First-principles data

| Crystal | Symmetry | Case | Functional | Result |
|---|---|---|---|---|
| Ag2Sb | R-3m | - | PET-OMAD-S (machine-learned potential) | lowest ω_opt(Γ) (< 0 if imaginary) 50.79 cm^-1 |
| FeCoNi₂B₄ | Pm | - | SevenNet-l3i5 (machine-learned potential) | lowest ω_opt(Γ) (< 0 if imaginary) 150.0 cm^-1 |
| MgIr₂O₄ | Fd-3m | +3% biaxial strain in the (001) plane, other dimensions held | PET-OMAD-S (machine-learned potential) | lowest ω_opt(Γ) (< 0 if imaginary) 123.8 cm^-1 |
| Sn2Mg3As2O2 | I4/mmm | - | MACE-MPA-0 (machine-learned potential) | lowest ω_opt(Γ) (< 0 if imaginary) -182.4 cm^-1 |
| TiHfSi | P6₃/mmc | - | PET-OMAD-S (machine-learned potential) | lowest ω_opt(Γ) (< 0 if imaginary) 108.0 cm^-1 |
| NiGeAs | F-43m | - | SevenNet-0 (machine-learned potential) | lowest ω_opt(Γ) (< 0 if imaginary) 100.2 cm^-1 |
| HfSiTe | P4/nmm | - | rev-vdW-DF2 | lowest ω_opt(Γ) (< 0 if imaginary) 62.47 cm^-1 |
| Sr2TiSnO6 | I4/m | at 6 GPa | DFT-PBE | lowest ω_opt(Γ) (< 0 if imaginary) -34.93 cm^-1; mean electronic dielectric constant ε_∞ 4.922; orientationally averaged refractive index in the long-wavelength limit 2.219; Δn (n_e − n_o) 0.019 |
| Mg2ZnO3 | P-3m1 | +2% biaxial strain in the (0001) plane | DFT-PBEsol | lowest ω_opt(Γ) (< 0 if imaginary) 131.0 cm^-1; mean electronic dielectric constant ε_∞ 3.787; orientationally averaged refractive index in the long-wavelength limit 1.946; Δn (n_e − n_o) -0.036 |
| NaLiO₂ | P6₃/mmc | - | SevenNet-l3i5 (machine-learned potential) | lowest ω_opt(Γ) (< 0 if imaginary) -31.59 cm^-1 |
| Ca3HgO4 | P4/mmm | - | DFT-PBEsol | lowest ω_opt(Γ) (< 0 if imaginary) 74.19 cm^-1 |
| BaMg3Al2Nb2O12 | I4mm | - | SevenNet-l3i5 (machine-learned potential) | lowest ω_opt(Γ) (< 0 if imaginary) -184.7 cm^-1 |
| rhombohedral GeTe | - | - | DFT-r2SCAN | lowest ω_opt(Γ) (< 0 if imaginary) 105.9 cm^-1 |
| K₂SrH₂Br₂ | P4/mmm | - | MACE-MPA-0+D3(BJ) (machine-learned potential) | lowest ω_opt(Γ) (< 0 if imaginary) 31.57 cm^-1 |
| alpha′-Ag₃In | Pm-3m | - | DFT-PBEsol | lowest ω_opt(Γ) (< 0 if imaginary) 97.56 cm^-1 |
| Li2WO4 | Fd-3m | -2.4% biaxial strain in the (001) plane | DFT-PBEsol | lowest ω_opt(Γ) (< 0 if imaginary) 98.07 cm^-1; mean electronic dielectric constant ε_∞ 3.474 |
| luzonite-type InGa₃As₄ | - | - | PET-MAD-S 1.6 (machine-learned potential) | lowest ω_opt(Γ) (< 0 if imaginary) 66.47 cm^-1 |
| 2H-CuInO2 | P63/mmc | -3.6% biaxial strain in the (0001) plane | DFT (LDA) | lowest ω_opt(Γ) (< 0 if imaginary) 38.86 cm^-1 |
| SiO₂ | Pna2₁ | -0.8% uniaxial strain along [001] | MACE-MPA-0 (machine-learned potential) | lowest ω_opt(Γ) (< 0 if imaginary) 98.02 cm^-1 |
| half-Heusler TiPtGe | - | +1% biaxial strain in the (111) plane | RPBE | lowest ω_opt(Γ) (< 0 if imaginary) 179.4 cm^-1 |
| TaPtS₄ | - | freestanding sheet, +4.5% biaxial strain in its plane | DFT-r2SCAN | lowest ω_opt(Γ) (< 0 if imaginary) -62.16 cm^-1 |
| Fe5Co3Pt2 | P4/mmm | - | MACE-MPA-0 (machine-learned potential) | lowest ω_opt(Γ) (< 0 if imaginary) 60.24 cm^-1 |
| BaFI | F-43m | at 4 GPa | SevenNet-0+D3(BJ) (machine-learned potential) | lowest ω_opt(Γ) (< 0 if imaginary) 66.42 cm^-1 |
| MgSc₂S₄ | Fd-3m | - | PET-MAD-S 1.6 (machine-learned potential) | lowest ω_opt(Γ) (< 0 if imaginary) 103.0 cm^-1 |
| SrAuAs | P63/mmc | - | RPBE | lowest ω_opt(Γ) (< 0 if imaginary) 45.20 cm^-1 |
| CoPdNi₂Ge₄ | Pm | - | MACE-MPA-0 (machine-learned potential) | lowest ω_opt(Γ) (< 0 if imaginary) 90.40 cm^-1 |
| TaTe₂ | P6₃/mmc | - | PBE+D3(BJ) | lowest ω_opt(Γ) (< 0 if imaginary) 28.70 cm^-1 |
| NbSi3C4 | P3m1 | - | DFT-PBEsol | lowest ω_opt(Γ) (< 0 if imaginary) 68.99 cm^-1 |
| TiWAs₂ | Imm2 | +1% biaxial strain in the (010) plane | DFT-PBEsol | lowest ω_opt(Γ) (< 0 if imaginary) 137.4 cm^-1 |
| AlBP₂ | P-6m2 | - | PBE+D4 | lowest ω_opt(Γ) (< 0 if imaginary) -274.6 cm^-1 |
| Sc₃Y₂N₅ | Immm | - | MACE-MPA-0 (machine-learned potential) | lowest ω_opt(Γ) (< 0 if imaginary) 140.6 cm^-1 |
| TiMoN₂ | P-6m2 | on the lattice of HfMoN2 | WC | lowest ω_opt(Γ) (< 0 if imaginary) 112.2 cm^-1 |